HSE06 hybrid DFT predicts that NiAu3 (space group P63/mmc) (remark: doubtful: it includes the strain energy of another functional's geometry) has a structural energy difference relative to the P4/mmm form of 48.32 meV per atom.
r2SCAN meta-GGA predicts that MgZnO2 (space group R-3m) has a structural energy difference relative to the P4/mmm form of 1.84 meV per atom.